Q: What does HSE give for ordered Ti0.5Zr0.5Sn0.5Si0.5O4 in P-1 (remark: doubtful: it includes the strain energy of another functional's geometry)?
A: The energy of mixing from TiSn2SiO8 and TiZr2SiO8 in the C2/m structure is 12.30 meV/atom.